Calculations on Cd3 Hg1 S2 Te2 (P3m1, no. 156) with Stillinger-Weber (force field) yield a minimum optical phonon frequency ω_min at the Γ point (imaginary modes negative) of 36.47 cm⁻¹. With PBEsol, we obtain for Pt1 Y2 Zn1 (P4/mmm, no. 123) a minimum optical phonon frequency ω_min at the Γ point (imaginary modes negative) of 85.96 cm⁻¹. With MACE-MPA-0 (machine-learned potential), we obtain for Al5 As2 N1 P2 (R3m, no. 160) a minimum optical phonon frequency ω_min at the Γ point (imaginary modes negative) of 54.66 cm⁻¹. Calculations on Pt2 Zn3 (P6₃/mmc, no. 194) with SevenNet-0 (machine-learned potential) yield a minimum optical phonon frequency ω_min at the Γ point (imaginary modes negative) of 42.14 cm⁻¹. Calculations on TiSnSe4 (P-3m1) with LDA yield a minimum optical phonon frequency ω_min at the Γ point (imaginary modes negative) of 26.31 cm⁻¹. With MACE-MPA-0 (machine-learned potential), we obtain for Ga2Al3P4As (R3m) a minimum optical phonon frequency ω_min at the Γ point (imaginary modes negative) of 56.04 cm⁻¹. Calculations on Al2 Ga5 In1 Sb8 (Cm, no. 8) with PET-OMat-S+D3(BJ) (machine-learned potential) yield a minimum optical phonon frequency ω_min at the Γ point (imaginary modes negative) of 26.54 cm⁻¹. With MACE-MPA-0 (machine-learned potential), we obtain for Ge4SSe2Te (Pmm2) a minimum optical phonon frequency ω_min at the Γ point (imaginary modes negative) of -92.41 cm⁻¹. With PBE, we obtain for ZnSiN2 (P-6m2) a minimum optical phonon frequency ω_min at the Γ point (imaginary modes negative) of -477.3 cm⁻¹. With PBE, we obtain for W2MoSi6 (C222) (+3% biaxial strain in the (001) plane) a minimum optical phonon frequency ω_min at the Γ point (imaginary modes negative) of 140.0 cm⁻¹. With SevenNet-l3i5 (machine-learned potential), we obtain for Cd1 Hg1 S1 Te1 (P3m1, no. 156) (-1.5% biaxial strain in the (0001) plane) a minimum optical phonon frequency ω_min at the Γ point (imaginary modes negative) of 24.80 cm⁻¹. Calculations on Ga1 In1 N2 (P4̄m2, no. 115) (+0.5% biaxial strain in the (001) plane) with GFN1-xTB (tight binding) yield a minimum optical phonon frequency ω_min at the Γ point (imaginary modes negative) of 103.2 cm⁻¹.